Calculated properties

We ran r²SCAN + SOC on electrons in the conduction band of hexagonal CdBr₂ (cadmium bromide) [#186] and found that its maximum power factor divided by relaxation time at 900 K with a Seebeck coefficient magnitude of at least 100 μV/K is 11 ×10¹⁰ W/(m K² s).
When electrons in the conduction band of tetragonal Mg₂Ir₅B₂As [#127] is calculated with r²SCAN + SOC (remark: The undoped crystal's own electrons and holes change the coefficient by 10 μV/K or more up to 10²¹ per cm³ at 300 K, up to 10²¹ at 600 K and up to 10²¹ at 900 K, and the second set's often at heavier doping and lower temperature too. Those values hang on the overlap, and on giving electrons and holes the same relaxation time. r2SCAN can close a real gap), the highest power factor normalised by the relaxation time at 600 K is 0.63 ×10¹⁰ W/(m K² s) and the highest power factor normalised by the relaxation time at 900 K is 0.65 ×10¹⁰ W/(m K² s).
We ran r²SCAN + SOC on electrons in the conduction band of trigonal WMo₃Se₄S₄ [#156] (remark: The undoped crystal's own electrons and holes change the coefficient by 10 μV/K or more up to 10¹⁸ per cm³ at 600 K and up to 10¹⁹ at 900 K, and the second set's often at heavier doping and lower temperature too. Those values hang on the gap, and on giving electrons and holes the same relaxation time. r2SCAN usually makes a gap too narrow. HSE06 gives these bands a gap of 0.90 eV) and found that its highest power factor normalised by the relaxation time at room temperature is 5.2 ×10¹⁰ W/(m K² s), its highest power factor normalised by the relaxation time at 600 K is 13 ×10¹⁰ W/(m K² s) and its highest power factor normalised by the relaxation time at 900 K is 21 ×10¹⁰ W/(m K² s).
When p-type carriers in orthorhombic BaY₂O₄ (barium yttrium oxide) [#62] is calculated with HSE06 + SOC, the highest power factor normalised by the relaxation time at 900 K is 19 ×10¹⁰ W/(m K² s).